* ZnReF$_{6}$ in R$\bar{3}$, Ag replacing Zn, on 1 of 4 sublattice sites: r2SCAN meta-GGA (remark: doubtful) ΔE$_{sub}$ 3.25 eV
* PdNiGa in P4/nmm, Ag replacing Pd, on 1 of 8 sublattice sites: AM05 electronic DOS in a window of about ±0.4 eV centered on the Fermi energy 0.638 states/eV per atom
* ScPtAu in I4mm: r2SCAN meta-GGA E$_{f}$ -0.99 eV/atom
* ordered GaTe$_{0.25}$Se$_{0.5}$S$_{0.25}$ in P2/m: HSE06+D3 average volume per atom 25.6 Å^3/atom
* (100)-oriented Na$_{2}$AgAsS$_{4}$ surface in I$\bar{4}$, film thickness 10.5 Å: r2SCAN+rVV10 electron affinity χ 3.93 eV
* (0001)-oriented In$_{2}$Te surface in P$\bar{3}$m1, film thickness 5.5 Å: WC ionization potential 4.19 eV
* Sc$_{2}$AgSi$_{2}$ in P4/mbm: DFT-LDA electronic DOS in a window of about ±0.4 eV centered on the Fermi energy 0.496 states/eV per atom
* Ta4Nb2C5 in C2/m, (110) surface, 4.5 Å film: r2SCAN+SOC electron work function 3.64 eV